First-principles data

We ran r²SCAN on Y2H3Te in #164 and found that its calculated band gap is 0.0 eV.